Crystal & Case & Theory & Remark & Result \\
\hline
Mo-substituted orthorhombic Pca2_1 HfO2 (Mo on 6.25% of cation sites) compensated by vacancies on 3.12% of cation sites & stress-free, one quasi-random Hf29Mo2O64 cell & DFT (PBEsol) & - & mean static k value at fixed strain 24.5; static relative permittivity ε_r along the long axis a at constant strain 22.4; static dielectric tensor component ε_22 at constant strain 25.3; static relative permittivity ε_r along the polar c-axis at constant strain 25.6 \\
aluminum-doped tetragonal ZrO2 (space group P42/nmc) with Al on 12.5% of its cation sites and compensating vacancies on 3.12% of its O sites & stress-free, one quasi-random Zr28Al4O62 cell & DFT (r2SCAN) & the same calculation in r2SCAN+rVV10 missed its lab check; the tetragonal cell is distorted, and is tetragonal only on average & mean static k value at fixed strain 27.8; ε_min^S (static, smallest principal value) 22.7; median principal value of the static relative permittivity tensor, constant strain 28.9; ε_max^S (static, largest principal value) 31.7 \\
monoclinic P21/c phase of ZrO2 with 6.25 cat.% Sn and an uncompensated O-vacancy site fraction of 1.56% & stress-free, one quasi-random Zr30Sn2O63 cell & DFT (PBEsol) & not checked against measurements & mean static k value at fixed strain 21.4; ⟨ε_∞⟩ 5.43; ε_min^S (static, smallest principal value) 17.5; median principal value of the static relative permittivity tensor, constant strain 22.2; ε_max^S (static, largest principal value) 24.4 \\
rutile phase of TiO2 & (100) film clamped to the lattice of MoO2, space group C2, the ideal rutile cell's axes, single domain at 0 K and fixed strain & DFT-LDA & the same calculation in r2SCAN+rVV10 missed its lab check; one mode may be slightly unstable; undoped rutile TiO2 comes out much too soft & average static dielectric constant 146; static dielectric constant perpendicular to the film 91.8; ε_a(0) 91.8; static κ along the b axis 164; zero-frequency relative permittivity for E ∥ c 181 \\
HfO2:Co (Pca2₁, 9.38% cation-site substitution, 4.69% of O sites vacant for charge balance) & stress-free, one quasi-random Hf29Co3O61 cell & r²SCAN+rVV10 & - & mean static k value at fixed strain 21.7; static relative permittivity ε_r along the long axis a at constant strain 18.7; static dielectric tensor component ε_22 at constant strain 22.4; static relative permittivity ε_r along the polar c-axis at constant strain 24.1 \\
anatase TiO2 & (100) film at +1% biaxial strain, space group Imma, the ideal anatase cell's axes, single domain at 0 K and fixed strain & DFT-LDA & the same calculation in r2SCAN+rVV10 missed its lab check & average static dielectric constant 46.8; static dielectric constant perpendicular to the film 48.2; ε_a(0) 48.2; static κ along the b axis 64.2; zero-frequency relative permittivity for E ∥ c 28.1 \\
anatase TiO2 with 1 Sn for Ti in 8 formula units & (001) film at +2% biaxial strain, space group P-42m, the ideal anatase cell's axes a ≤ b, single domain at 0 K and fixed strain & DFT-LDA & the same calculation in r2SCAN+rVV10 missed its lab check; functionals disagree on whether it's polar & average static dielectric constant 81.9; static dielectric constant perpendicular to the film 23.4; ε_a(0) 111; static κ along the b axis 111; zero-frequency relative permittivity for E ∥ c 23.4 \\
polar orthorhombic (Pca21) Hf0.5Zr0.5O2 with Ga on 6.25% of the cation sites and compensating vacancies on 1.56% of the O sites & (001) film at +1% biaxial strain, one quasi-random Hf15Zr15Ga2O63 cell & DFT-LDA & not checked against measurements & mean static k value at fixed strain 25.3; through-thickness static dielectric constant at fixed strain 28.2; ⟨ε_∞⟩ 5.26; static relative permittivity ε_r along the long axis a at constant strain 21.0; static dielectric tensor component ε_22 at constant strain 26.8; static relative permittivity ε_r along the polar c-axis at constant strain 28.2 \\
Ba-substituted perovskite SrTiO3 (4 Ba on Sr sites per 8 formula units) & one quasi-random cell, (001) film at -3% biaxial strain, space group P42mc, pseudocubic axes a ≤ b, single domain at 0 K and fixed strain & r²SCAN+rVV10 with PBEsol's Born charges and ε∞ & this method missed its lab check; for one orientation of the dopants; the cell is polar, so this may be a frozen ferroelectric's response; omits the quantum motion that keeps real SrTiO3 non-polar & average static dielectric constant 48.1; static dielectric constant perpendicular to the film 22.5; ε_a(0) 60.9; static κ along the b axis 60.9; zero-frequency relative permittivity for E ∥ c 22.5 \\
monoclinic (P21/c) ZrO2 with La on 12.5% of the cation sites, Ge on 6.25% of the cation sites and compensating vacancies on 3.12% of the O sites & stress-free, one quasi-random Zr26La4Ge2O62 cell & DFT-LDA & - & mean static k value at fixed strain 19.9; ε_min^S (static, smallest principal value) 17.1; median principal value of the static relative permittivity tensor, constant strain 20.9; ε_max^S (static, largest principal value) 21.7 \\
Pca2₁ Hf0.5Zr0.5O2 & (011) film at 0% biaxial strain, one quasi-random Hf16Zr16O64 cell & DFT (PBEsol) & not checked against measurements & mean static k value at fixed strain 24.2; through-thickness static dielectric constant at fixed strain 25.7; ⟨ε_∞⟩ 5.33; static relative permittivity ε_r along the long axis a at constant strain 21.3; static dielectric tensor component ε_22 at constant strain 26.8; static relative permittivity ε_r along the polar c-axis at constant strain 24.6 \\
polar orthorhombic (Pca21) Hf0.5Zr0.5O2 with Ti on 6.25% of the cation sites & stress-free, one quasi-random Hf15Zr15Ti2O64 cell & DFT (r2SCAN) & - & mean static k value at fixed strain 26.3; static relative permittivity ε_r along the long axis a at constant strain 22.2; static dielectric tensor component ε_22 at constant strain 28.6; static relative permittivity ε_r along the polar c-axis at constant strain 28.1 \\
gallium-doped tetragonal Hf0.5Zr0.5O2 (space group P42/nmc) with Ga on 12.5% of its cation sites and compensating vacancies on 3.12% of its O sites & clamped to the polar phase's (111) plane at +2% biaxial strain, in its own lowest orientation, one quasi-random Hf14Zr14Ga4O62 cell & DFT-LDA & the same calculation in r2SCAN+rVV10 missed its lab check; the tetragonal cell is distorted, and is tetragonal only on average & mean static k value at fixed strain 30.7; static ε_zz at fixed strain, z along the film normal and the fourfold axis at about 55° to z 28.7; ε_min^S (static, smallest principal value) 20.8; median principal value of the static relative permittivity tensor, constant strain 31.2; ε_max^S (static, largest principal value) 39.9 \\
polar orthorhombic (Pca21) HfO2 with 25% Zr on the cation sites, the dopants filling adjacent cation planes in turn, normal to the b axis & stress-free, Hf24Zr8O64 cell & hybrid DFT (HSE06) & - & mean static k value at fixed strain 21.7; static relative permittivity ε_r along the long axis a at constant strain 19.0; static dielectric tensor component ε_22 at constant strain 23.5; static relative permittivity ε_r along the polar c-axis at constant strain 22.5 \\
Ce-substituted ZrO2 with the tetragonal P42/nmc structure and an Ce cation fraction of 6.25% & clamped to the polar phase's (001) plane at -3% biaxial strain, in its own lowest orientation, one quasi-random Zr30Ce2O64 cell & DFT (PBEsol) & the same calculation in r2SCAN+rVV10 missed its lab check & mean static k value at fixed strain 40.5; static dielectric constant ε_33 along the film normal (fixed strain, 4-fold axis along the normal) 20.4; ε_min^S (static, smallest principal value) 20.4; median principal value of the static relative permittivity tensor, constant strain 45.1; ε_max^S (static, largest principal value) 56.0 \\
monoclinic P21/c Hf0.5Zr0.5O2 doped with 6.25% Ce on the cation sites & clamped to the polar phase's (001) plane at +2% biaxial strain, in its own lowest orientation, one quasi-random Hf15Zr15Ce2O64 cell & r²SCAN+rVV10 & not checked against measurements & mean static k value at fixed strain 19.3; out-of-plane static dielectric constant at constant strain, long and twofold axes lying in the film plane 21.9; ⟨ε_∞⟩ 4.83; ε_min^S (static, smallest principal value) 16.4; median principal value of the static relative permittivity tensor, constant strain 19.6; ε_max^S (static, largest principal value) 21.9 \\